Simulation summary

crystal & space group & system & theory & remark & result \\
\hline
ordered Hf$_{0.5}$Zr$_{0.5}$V$_5$ & C2/m & +1.6% biaxial strain parallel to (001) & TM & - & DOS within ~0.4 eV of E$_F$ 1.627 states/eV per atom \\
Al$_2$Pt$_5$Y & I4/mmm & - & PBEsol & without LO-TO splitting & highest-frequency Γ mode without LO–TO splitting 354 cm⁻¹ \\
WSr$_2$O$_5$ & C2/c & - & LDA & doubtful: it includes the strain energy of another functional's geometry & ΔE$_f$ -3.04 eV per atom \\
GaInLi$_2$Se$_4$ & I$\bar{4}$ & - & r2SCAN & - & electron effective mass m* 0.26 m₀ \\